Computed values

| Compound | Case | Theory | Remark | Base-10 logarithm of the first-order rate constant in s⁻¹ for reaction of the adsorbed reactant at 25 °C | Base-10 logarithm of the first-order rate constant in s⁻¹ for reaction of the adsorbed reactant at 250 °C | Base-10 logarithm of the first-order rate constant in s⁻¹ for reaction of the adsorbed reactant at 600 °C |
|---|---|---|---|---|---|---|
| β-Si3N4(0001) slab capped with 6.0 NH2/nm² and 6.0 NH/nm² | etch step (*N)2(*NH)Ti(NH2) + HF(g) + H2O(g) → (*N)2(*NH)TiF + H2O(g) + NH3(g) (HF replacing NH2, with H2O as the proton's relay; Ti in place of the reacting Si atom), simulation cell of 1.50 nm² | transition-state theory on HSE06-D3(BJ)//r²SCAN+rVV10 with a CCSD(T) cluster correction | r2SCAN+rVV10 missed its lab check on barriers; a higher saddle may lie on the way; a proton is already shared or passed in the adsorbed state | 6.2 | 8.9 | 10.4 |